DFT results

Compound  Case  Method  Remark  Absolute IR intensity A per cell (E-field perpendicular to the surface) [km/mol]
bare (110) surface of InP  band of the torsion of CH3 bonded to N (mixed with the skeletal bend at N bonded to two C and In; skeletal bend at In bonded to N and three P; one mode per cell) at the reacting site after the step SiMe3(NMe2) → SiMe3* + NMe2*, slab model with a cell area of 1.5 nm²  r2SCAN+rVV10  not checked against measurements; the product may have lower forms  2.4